r2SCAN gives PbGe3S2Te2 (R-3m) a V/N of 25 Å³/atom.